When ErGa6 in P4/nbm is calculated with r2SCAN, the ρλ figure of merit along the worst transport axis is 37.7 ×10⁻¹⁶ Ω m².
We ran r2SCAN on ZrMn₂Ga₅ in No. 139 and found that its ρλ figure of merit along the worst transport axis is 28.8 ×10⁻¹⁶ Ω m² and its current spin polarization is 10 %.